Simulation summary

[DFT-r2SCAN] Mo (molybdenum) (Im-3m, No. 229), ordered alloy formed by replacing 1 out of every 16 Mo atoms with Pt, neutral Mo15Pt supercell, space group Pm-3m (remark: good to about 1 Å³): solute-induced change in volume ΔV per atom of platinum, referenced to the pure matrix = -0.1 Å3